First-principles data

formula, space group, case, theory, remark, result
Ge₂BiSbTe₅, Cm, "(010)-oriented surface, 6.1 Å thick", DFT (r2SCAN), -, CBM depth below vacuum 3.67 eV
corundum-type In2O3, R-3c, "(0001) surface, 4.9 Å film", DFT (PBEsol), -, surface formation energy 1.25 J m-2
GeBiSbTe4, R3m, "sheet, 2 layers", rVV10, doubtful, vacuum work function 4.37 eV
ordered Ge₀.₀₆₂₅Si₀.₉₃₇₅, Cm, "In_{Si} defect (site 3 of 15), 1 out of 45", DFT (r2SCAN), -, "a-axis length 17.77 Å; unit-cell parameter b 3.853 Å; length of lattice vector c 12.79 Å; ⟨d_NN⟩ (dopant site, 4-fold coordination) 2.573 Å; relative variation of the volume per atom 1.247 %"